hydroxylated α-Al₂O₃(0001), with 15.3 bridging OH per nm², reaction O-H* + Al(OMe)3 → O-Al(OMe)2* + MeOH (first ligand exchange), 1.37 nm² surface cell / r²SCAN+rVV10 (remark: not checked against measurements) / reactant adsorption energy (negative if bound) -2.72 eV / E(separated products) − E(separated reactants) -1.48 eV / ΔE_rxn (separated reactants → separated products, best site found) -2.02 eV / energy of the adsorbed products relative to the separated reactants, prior to desorption -2.66 eV / desorption energy of the gas-phase product 1.18 eV
H-covered diamond(111) at 1 monolayer (H : top C = 1:1), etch step (*C)3CH + H(g) → (*C)2CH2 + *C• (H• breaking the C-C back bond), 0.88 nm² supercell / HSE06-D3(BJ)//r²SCAN+rVV10 with a ωB97M-V cluster correction (remark: not checked against measurements) / reactant adsorption energy (negative if bound) 0.07 eV / energy of the product state with respect to the non-interacting reactants 1.69 eV